Computed values

Q: What does r²SCAN give for a Zn atom (bonded to 5 O; 3.08 Å from the defect) at an O vacancy with one H 2.3 Å away (charge +1; as H on metal; the missing O was bonded to 1 In, 1 Ga and 2 Zn; the metals nearest to the vacant site are Ga at 2.0 Å, Zn at 2.2 Å, Zn at 2.4 Å, In at 3.0 Å and Ga at 3.1 Å) in amorphous InGaZnO₄ (remark: not checked against measurements; a learned potential made the glass; without the cell's charged background, about 0.2 eV higher per unit of positive charge; with the core hole its sign may differ)?
A: The Zn 1s binding energy shift in the initial-state approximation, relative to the Zn mean in the pristine film is 0.18 eV and the initial-state ΔBE(Zn 1s) vs. the same atom without the defect is 0.02 eV.

Task: estimate the r²SCAN result for a Zn atom (bonded to 4 O; 3.92 Å from the defect) at an O vacancy (charge 0; the missing O was bonded to 3 In and 1 Zn; nearest metals In at 1.7 Å, In at 2.2 Å, Zn at 2.3 Å, In at 2.7 Å and Zn at 3.4 Å) in amorphous In-Zn-O with In:Zn = 2:1 (remark: not checked against measurements; a learned potential made the glass; it may ionize in a larger cell; with the core hole its sign may differ).
Answer: Zn 1s binding energy shift in the initial-state approximation, relative to the Zn mean in the pristine film 0.01 eV and initial-state ΔBE(Zn 1s) vs. the same atom without the defect -0.11 eV

Task: estimate the r²SCAN result for a Zn atom (neighbours O at 1.90, 1.92 and 2.12 Å; H at 1.73 Å; nearest metal In at 2.77 Å; 1.73 Å from the defect) at an O vacancy holding one H (charge -1; as H on metal; the missing O was bonded to 1 In and 3 Zn; nearest metals Zn at 1.7 Å, Zn at 1.9 Å, In at 2.1 Å, Zn at 2.6 Å and Zn at 2.9 Å) in amorphous In-Zn-O with In:Zn = 1:5 (remark: not checked against measurements; a learned potential made the glass; it may ionize in a larger cell; metals trap two of the electrons, and in HSE06 such forms are almost never as stable as charge +1; without the cell's charged background, about 0.2 eV higher per unit of positive charge; with the core hole its sign may differ).
Answer: Zn 1s binding energy shift in the initial-state approximation, relative to the Zn mean in the pristine film 0.45 eV and initial-state ΔBE(Zn 1s) vs. the same atom without the defect 0.14 eV

Q: What does r²SCAN give for a Zn atom (bonded to 4 O; 3.65 Å from the defect) at interstitial H (charge -1; as a hydroxyl; nearest metals Zn at 2.5 Å, Zn at 2.5 Å, In at 2.7 Å, In at 2.9 Å and Zn at 3.0 Å) in amorphous In-Zn-O with In:Zn = 1:2 (remark: not checked against measurements; a learned potential made the glass; it may ionize in a larger cell; metals trap two of the electrons, and in HSE06 such forms are almost never as stable as charge +1; includes a lasting rearrangement of the glass; without the cell's charged background, about 0.2 eV higher per unit of positive charge; with the core hole its sign may differ)?
A: The Zn 1s binding energy shift in the initial-state approximation, relative to the Zn mean in the pristine film is -0.35 eV and the initial-state ΔBE(Zn 1s) vs. the same atom without the defect is -0.17 eV.